| formula | space group | system | method | remark | result |
|---|---|---|---|---|---|
| transition state of the gas-phase reaction Ru(dmpd)2 + Si(OH)(NH2)3 → Ru(OSi(NH2)3)(dmpd) + Hdmpd | - | singlet path; second reactant: a molecular model of a silanol on nitride; surface modeled: silicon nitride; Hdmpd: 2,4-dimethyl-1,3-pentadiene, dmpd: 2,4-dimethylpentadienyl | ωB97X-D3(BJ) | - | magnitude of the imaginary frequency 1332 cm-1; total Hirshfeld charge on the first reactant's atoms 0.11 e |
| splitting of an acac ligand from adsorbed Ir(acac)3, giving adsorbed Ir(acac)2 and co-adsorbed acac, on the iridium (111) surface precovered with 3.7 CH$_{3}$ per square nanometre | - | 1.61 nm² cell, acac: acetylacetonate | harmonic transition-state theory on RPBE//rev-vdW-DF2 | any barrier to entering the layer is left out; DFT didn't follow the whole path; may be too fast, as any rise to the separated fragments isn't counted | log10 of the reaction probability per collision from the gas (300 °C, if the layer doesn't block it) -53.4 |
| anatase TiO$_{2}$ | - | $\mathrm{Mn_{Ti}}$ defect, charge -1, spin 2, about D2d symmetry, nucleus: Mn with 6 O at 1.90 to 2.02 Å, part of the defect and with the most spin | PBEsol on HSE06 geometries | not checked against measurements | quadrupole coupling eQVzz/h of ⁵⁵Mn 25.2 MHz |
| elementary step CH$_{3}$CH(CH$_{3}$)OH* → CH$_{3}$CH(CH$_{2}$)OH* + H* on CH$_{2}$CHCHCH$_{2}$-covered Mo(110) with 1.8 preadsorbed CH$_{2}$CHCHCH$_{2}$ per nm² | - | surface cell area 1.12 nm² | harmonic transition-state theory on rev-vdW-DF2 | this method missed its lab check on clean surfaces' barriers; the layer has a lower arrangement that the search missed; may be too fast, as any rise to the separated fragments isn't counted | log10 of the forward rate constant in s⁻¹ (200 °C) 7.3; log10 of the forward rate constant in s⁻¹ (300 °C) 8.2; log10 of the forward rate constant in s⁻¹ (400 °C) 8.8 |
| 6-atom Co nanocluster on β-Si$_{3}$N$_{4}$(10$\bar{1}$0) whose surface holds 4.5 NH$_{2}$ and 4.5 NH per nm² | - | lowest-energy structure found, unreacted with the surface | r2SCAN+rVV10 | this method missed its lab check; an atom lies within the surface; the reference is hcp Co, though this method puts fcc lower | energy per atom relative to the bulk metal 1.98 eV |
| amorphous SiO2 with 4.1 OH per nm² | - | C atom (in a molecule with no bond to the surface; bonded to 3 H and Si; one of 3 alike) of intact adsorbed SiMe3(OH), coverage 0.69 per nm² | r2SCAN on r2SCAN+rVV10 geometries | one small patch, and a learned potential made the glass; the surface is metastable, as it has a lower form | Bader charge of C (ground state) -0.76 e; Bader charge of C (with the core hole, counting its charge) -1.39 e; adsorbate's gain of Bader electrons with the core hole (which overstates the charge transfer) 0.05; range of the initial-state C 1s shifts over the like atoms (highest less lowest) 0.28 eV |
| V_O + H near the interface of a-ZrO$_{2}$ on a-Al$_{2}$O$_{3}$ | - | in the amorphous Al$_{2}$O$_{3}$, 0.1 Å away from interface 1 | hybrid DFT (HSE06) | one site in one model | net spin moment (charge state +1) 0.00 μB; length of the H atom's shortest bond, to Al (charge state +1) 1.746 Å; intrinsic atomic orbital (IAO) charge of the H atom (charge state +1) -0.31 e |
| (2×1)-reconstructed Ge(100) surface with each dimer atom capped by one H | - | surface Ge atom (bonded to 3 Ge, and to Ta of the adsorbate; 0.3 Å above the adsorbate-free surface's top heavy atom) beside the adsorbed product of the step Ge-H* + Ta(NMe2)5 → Ge-Ta(NMe2)4* + HNMe2, adsorbed at a surface density of 0.78 × 10¹⁴ per cm² | r2SCAN ΔSCF on r2SCAN+rVV10 geometries | its lab check passed, but had no case like this; a 3p hole stands in for the 3d one; the product may have lower forms | core-level Ge 3d5/2 binding energy (from the vacuum level of the adsorbate-free surface, calibrated to one measured line) 33.24 eV; core-level Ge 3d5/2 binding-energy shift (relative to the substrate's own line) -0.42 eV; initial-state part of the Ge 3d5/2 shift (relative to the substrate's own line) -0.46 eV; final-state (screening) part of the Ge 3d5/2 shift (relative to the substrate's own line) 0.04 eV |
| a-Ga-Zn-O (cation ratio Ga:Zn = 5:1) | - | Ga atom (bonded to 5 O; 3.23 Å from the defect) at interstitial H (charge -1; as H on metal; nearest metals Ga at 1.7 Å, Zn at 1.7 Å, Ga at 3.0 Å, Ga at 3.1 Å and Ga at 3.2 Å) | HSE06 on r2SCAN geometries | such values missed their lab check; a learned potential made the glass; usually not the lowest form at this charge; includes a lasting rearrangement of the glass | quadrupole coupling C_Q of ⁷¹Ga -13.0 MHz |
| hexagonal NbB$_{2}$ | P6/mmm | $\mathrm{Ag_{Nb}}$ defect | optB86b-vdW on r2SCAN geometries | not checked against measurements | solution energy (against bulk Ag and bulk Nb) 4.28 eV |
| single Bi adatom at a close-packed step of V(110) | - | - | transition-state theory on PBEsol | the same calculation in r2SCAN+rVV10 missed its lab check on barriers; the adatom is metastable, as it's lower once it enters or rearranges the surface; only a scale, as the barrier is under 3 kT | rate per path of hopping on the terrace (100 °C) 7.4e+10 s⁻¹; rate per path of hopping on the terrace (250 °C) 1.5e+11 s⁻¹; rate per path of hopping on the terrace (400 °C) 2.3e+11 s⁻¹ |
| ceria (CeO$_{2}$) | Fm$\bar{3}$m | $\mathrm{V_{O}}$ defect, net spin moment: 1 μB for charge +1, 2 μB for charge 0 | hybrid DFT (HSE06) | the carrier changes its orbital on the way; a real capture probably passes through an excited state; from an extrapolated curve; such barriers missed their lab check, and real ones can be far lower | classical capture barrier from the configuration-coordinate curves (electron capture at charge +1) 0.00 eV; Marcus capture barrier (electron capture at charge +1) 0.00 eV; classical capture barrier from the configuration-coordinate curves (hole capture at charge 0) 1.29 eV; Marcus capture barrier (hole capture at charge 0) 1.69 eV |
| the aqueous cleavage of the Si-Ge bond of Si(OH)3-Ge(GeH3)3 (a cluster model of SiGe) by OH⁻ | - | 3 further explicit waters, etchant at 1 mol/L, associative path | PBE0-D3(BJ)/SMD//B3LYP-D4 | this method missed its lab check; the change with temperature is unreliable; ωB97M-V's barriers for Ge and SiGe are far above those from measured etch rates | log10 of the Eyring rate per bond in s⁻¹ (80 °C, 1 mol/L of etchant) 3.9 |
| hydroxylated (001) surface of monoclinic HfO$_{2}$ with 7.6 bridging OH groups per nm² | - | band of the Hf-Cl stretch of Cl bonded to Hf (the higher in wavenumber of 2 such; one mode per cell) at the reacting site before the step O-H* + O-HfCl3* → (O)2HfCl2* + HCl (earlier: HfCl4 binds at O-H and loses Cl as HCl; one surface proton had also moved), cell area 1.1 nm² | rev-vdW-DF2 | not checked against measurements | infrared intensity (per cell, field normal to the surface) 30 km/mol |
| amorphous In-Ga oxide (In:Ga = 1:2) | - | In atom (neighbours O at 2.06, 2.18, 2.20, 2.20 and 2.31 Å; nearest metal Ga at 2.99 Å; 3.96 Å from the defect) at an O vacancy (charge +2; the missing O was bonded to 3 In and 1 Ga; nearest metals In at 2.3 Å, In at 2.3 Å, Ga at 2.5 Å, In at 2.9 Å and Ga at 3.6 Å) | r2SCAN ΔSCF | not checked against measurements; a learned potential made the glass; includes a lasting rearrangement of the glass; without the cell's charged background, about 0.2 eV higher per unit of positive charge | core-level In 3d binding-energy shift (relative to its element's mean in the defect-free film) 0.41 eV |
| adsorbate-free diamond(001)-2×1 | - | neutral N atom on C's site, 1.01 nm² surface cell | rev-vdW-DF2//r2SCAN+rVV10 | r2SCAN+rVV10 missed its lab check; a carrier lies partly on the slab's underside; a structure isn't fully relaxed; includes a rearrangement of the surface; its electronic state is in doubt; the reference's carrier lies at the surface, so it depends on that one's depth | segregation energy from the ninth atomic layer to the third atomic layer (under a dimer row) (negative if favourable) -1.85 eV |